According to the RPA on a reaction (on r2SCAN's orbitals), InGaSe2 (space group Pm) (reaction: release_Se) has a RPA energy of the decomposition reaction yielding solid selenium of 1.18 eV per Se atom.

At the the RPA on a reaction (on r2SCAN's orbitals) level, Al<sub>4</sub>Ge<sub>3</sub>SiSe<sub>4</sub> (space group Pm) (reaction: release_Se) shows a RPA energy of the decomposition reaction yielding solid selenium of 1.95 eV per Se atom.